Computed values

## Ba4SSe3 (R-3m), (11-20) surface, 11.5-Å-thick slab
r2SCAN+D4 results
E_vac − E_CBM: 1.98 eV

## Ag4SiSe4 (Cm), (0 1 0) surface, 17.6-Å-thick slab
MS-PBEl results
E_vac − E_CBM: 5.11 eV